First-principles data

Task: estimate the DD-r2SCANH result for monoclinic AlB2N3 (Cm).
Answer: computed minimum direct energy gap 5.394 eV